Calculated properties

Q: What does PBEsol give for a (10-10)-oriented surface of wurtzite MgO (#186) (slab thickness = 11.4 Å)?
A: The mean nearest-neighbour (NN) spacing is 1.935 Å, the extent of the slab's atomic coordinates along the surface normal is 9.387 Å and the shortest interatomic contact is 1.886 Å.

Q: What does PBE give for the (11-20) surface of Ga2AlAs3 (P3m1) (8.1 Å film)?
A: The mean nearest-neighbour (NN) spacing is 2.472 Å, the extent of the slab's atomic coordinates along the surface normal is 6.640 Å and the shortest interatomic contact is 2.450 Å.

Task: estimate the PBE result for a (100)-oriented surface of ordered Ga0.2Al0.8P (#119) (slab thickness = 5.8 Å).
Answer: mean nearest-neighbour (NN) spacing 2.355 Å, extent of the slab's atomic coordinates along the surface normal 4.313 Å and shortest interatomic contact 2.332 Å

Q: What does r2SCAN give for the (110) surface of zinc-blende ZnSe (F-43m) (11.9 Å film)?
A: The mean nearest-neighbour (NN) spacing is 2.415 Å, the extent of the slab's atomic coordinates along the surface normal is 10.38 Å and the shortest interatomic contact is 2.385 Å.

Q: What does PBE give for a (001)-oriented surface of Al4SiO8 (#12) (slab thickness = 22.3 Å)?
A: The mean nearest-neighbour (NN) spacing is 1.779 Å, the extent of the slab's atomic coordinates along the surface normal is 21.58 Å and the shortest interatomic contact is 1.732 Å.

Q: What does r2SCAN give for a (010)-oriented surface of ordered GeSe0.5Te0.5 (#8) (slab thickness = 8.1 Å)?
A: The mean nearest-neighbour (NN) spacing is 2.589 Å, the extent of the slab's atomic coordinates along the surface normal is 6.247 Å and the shortest interatomic contact is 2.475 Å.

Q: What does r2SCAN give for a (11-20)-oriented surface of ordered Mg0.5Zn0.5S0.75Se0.25 (#156) (slab thickness = 7.9 Å)?
A: The mean nearest-neighbour (NN) spacing is 2.335 Å, the extent of the slab's atomic coordinates along the surface normal is 6.416 Å and the shortest interatomic contact is 2.245 Å.

Task: estimate the PBEsol result for a thin (110)-oriented layer of SrS (thickness of about 8 Å, with substitution of the outermost Sr by Ca).
Answer: mean nearest-neighbour (NN) spacing 2.774 Å, separation of the outermost nuclei along the surface normal 6.139 Å and substituent–host nearest-neighbor distance in the film 2.710 Å

Task: estimate the PBE+D3(BJ) result for a two-dimensional crystal of Al2CuS4 (#160) (1 layer thick).
Answer: mean nearest-neighbour (NN) spacing 2.250 Å, separation of the outermost nuclei along the surface normal 9.127 Å and lattice parameter along the a axis 3.537 Å

Q: What does PBEsol give for a (001)-oriented surface of beta-Ag2Te (slab thickness = 15.2 Å)?
A: The mean nearest-neighbour (NN) spacing is 2.770 Å, the extent of the slab's atomic coordinates along the surface normal is 13.03 Å and the shortest interatomic contact is 2.692 Å.

Task: estimate the PBEsol result for a (010)-oriented surface of ordered Ga0.5Al0.5 (#8) (slab thickness = 8.9 Å).
Answer: mean nearest-neighbour (NN) spacing 2.763 Å, extent of the slab's atomic coordinates along the surface normal 7.290 Å and shortest interatomic contact 2.727 Å

Task: estimate the rev-vdW-DF2 result for a sheet of alpha-GeSe (Pnma) (2 layers).
Answer: mean nearest-neighbour (NN) spacing 2.554 Å, separation of the outermost nuclei along the surface normal 8.121 Å and mean interlayer spacing ⟨d⟩ 5.545 Å

Q: What does PBEsol give for a (100)-oriented surface of InAu3 (#139) (slab thickness = 6.2 Å)?
A: The mean nearest-neighbour (NN) spacing is 2.867 Å, the extent of the slab's atomic coordinates along the surface normal is 4.524 Å and the shortest interatomic contact is 2.823 Å.

Task: estimate the PBEsol result for a (11-20)-oriented surface of ordered Mg0.5Zn0.5O (#156) (slab thickness = 8.2 Å).
Answer: mean nearest-neighbour (NN) spacing 1.923 Å, extent of the slab's atomic coordinates along the surface normal 6.575 Å and shortest interatomic contact 1.866 Å

Q: What does r2SCAN give for a (11-20)-oriented surface of Hg2Th (#194) (slab thickness = 4.8 Å)?
A: The mean nearest-neighbour (NN) spacing is 3.215 Å, the extent of the slab's atomic coordinates along the surface normal is 3.042 Å and the shortest interatomic contact is 3.196 Å.

Q: What does PBE give for a (11-20)-oriented surface of Ca2N (#166) (slab thickness = 7.2 Å)?
A: The mean nearest-neighbour (NN) spacing is 2.241 Å, the extent of the slab's atomic coordinates along the surface normal is 5.423 Å and the shortest interatomic contact is 2.193 Å.

Task: estimate the PBE result for a thin (11-20)-oriented layer of PtCo (~8 Å slab cut parallel to {110} of the cubic parent structure, with Ni occupying the outermost Co sites).
Answer: mean nearest-neighbour (NN) spacing 2.567 Å, separation of the outermost nuclei along the surface normal 6.695 Å and substituent–host nearest-neighbor distance in the film 2.486 Å

Q: What does PBEsol give for a sheet of SnGe3S2Se6?
A: The mean nearest-neighbour (NN) spacing is 2.508 Å, the separation of the outermost nuclei along the surface normal is 3.097 Å, the lattice parameter along the a axis is 7.178 Å, the cell length b is 12.44 Å, the average distance between Sn and its 6 nearest neighbours is 2.628 Å and the average distance between Ge and its 6 nearest neighbours is 2.534 Å.

Task: estimate the PBE+D3(BJ) result for a two-dimensional crystal of CrTiI6 (#146) (2 monolayers).
Answer: mean nearest-neighbour (NN) spacing 2.741 Å, separation of the outermost nuclei along the surface normal 9.719 Å and mean interlayer spacing ⟨d⟩ 6.540 Å

Q: What does PBEsol give for a (100)-oriented surface of AlIn2Sc3N6 (#12) (slab thickness = 14.3 Å)?
A: The mean nearest-neighbour (NN) spacing is 2.148 Å, the extent of the slab's atomic coordinates along the surface normal is 12.61 Å and the shortest interatomic contact is 2.016 Å.

Q: What does PBEsol give for the (010) surface of MgAgN (Pnma) (5.4 Å film)?
A: The mean nearest-neighbour (NN) spacing is 2.157 Å, the extent of the slab's atomic coordinates along the surface normal is 3.625 Å and the shortest interatomic contact is 2.101 Å.

Q: What does PBE+D3(BJ) give for a two-dimensional crystal of SnTiSe4 (#12) (2 monolayers)?
A: The mean nearest-neighbour (NN) spacing is 2.590 Å, the separation of the outermost nuclei along the surface normal is 9.196 Å and the mean interlayer spacing ⟨d⟩ is 5.992 Å.

Task: estimate the PBEsol result for the (010) surface of InAlP2 (Cm) (8.0 Å film).
Answer: mean nearest-neighbour (NN) spacing 2.387 Å, extent of the slab's atomic coordinates along the surface normal 6.713 Å and shortest interatomic contact 2.315 Å

Q: What does PBEsol give for a (101)-oriented surface of Mn2LaSi2 (#139) (slab thickness = 11.1 Å)?
A: The mean nearest-neighbour (NN) spacing is 2.471 Å, the extent of the slab's atomic coordinates along the surface normal is 10.05 Å and the shortest interatomic contact is 2.294 Å.